DFT results

Within DFT-r2SCAN, a (10-10)-oriented AlPt3O2 surface [P-3m1, trigonal] is found to have a surface energy of 1.6 J/m2.
Sn3Al2N4 [Pm, monoclinic] was studied in a learned potential, on a structure that the potential relaxed and DFT didn't, where its volume by a learned potential, on a structure that it relaxed and DFT didn't equals 18.30 Å³ per atom, its formation energy by a learned potential, on a structure that it relaxed and DFT didn't equals -0.336 eV per atom and its energy above rivals by a learned potential, on a structure that it relaxed and DFT didn't equals 397 meV per atom.
Within DFT-r2SCAN, Ti6Fe24AlSi17 [Immm] is found to have a volume of 11 Å³/atom.
ZrNi2S4 [Cc, monoclinic] was studied in the learned potential PET-OMATPES, at its own relaxed structure and not DFT's, where its volume in a learned potential, at its own relaxed structure equals 17.30 Å³ per atom, its formation energy in a learned potential, at its own relaxed structures equals -0.930 eV per atom and its energy above rivals in a learned potential, at its own relaxed structures equals 96 meV per atom.
Ti6VO12 [P1] was studied in DFT-HSE06, where its Young's modulus in HSE06 equals 227 GPa, its shear modulus in HSE06 equals 86 GPa and its bulk modulus equals 212 GPa.
Within DFT-r2SCAN, Mn2ZnGa [P4/mmm] is found to have an energy above competing phases of 22 meV/atom and a states at Fermi level of 0.42 per eV per atom.
Within r²SCAN+rVV10, AuCaAs [P6_3/mmc, hexagonal] is found to have a bulk modulus of 72 GPa.
ZrCuIn [F-43m] was studied in DFT-r2SCAN, where its density equals 7.51 g/cm³, its energy above competing phases equals 6 meV/atom, its cohesive energy equals 4.33 eV/atom and its states at Fermi level equals 0.04 per eV per atom.
Fe2AlVO6 [R3] was studied in DFT-HSE06, where its volume equals 10 Å³/atom.
Within r²SCAN+rVV10, MoWS8 [P1, triclinic] is found to have an energy of formation of -0.5 eV/atom.
FeCuSi2N4 [Pc, monoclinic] was studied in r²SCAN+rVV10, where its density equals 4.75 g/cm³, its energy above competing phases equals 93 meV/atom and its cohesive energy equals 5.47 eV/atom.
KClO3 phase II [R3m] was studied in the RPA on two polymorphs, where its correction by the RPA to the energy above the start equals 0.0 meV per atom and its energy above the start by the RPA equals 0.0 meV per atom.
Within DFT-r2SCAN, Al4GaFe7 [P-3m1, trigonal] is found to have a volume of 13 Å³/atom.
SnCoMo2 [Pnma, orthorhombic] was studied in DFT-r2SCAN, where its density equals 9.49 g/cm³, its energy above competing phases equals 90 meV/atom, its cohesive energy equals 4.72 eV/atom and its states at Fermi level equals 0.40 per eV per atom.
TbTiTaN4 [Pbca] was studied in r²SCAN+rVV10 (remark: 4f levels left out), where its calculated band gap equals 0.2 eV.
Within r²SCAN+U, Mn2K2O3 [P2_1/c, monoclinic] is found to have a net moment of 0.0 μB/atom.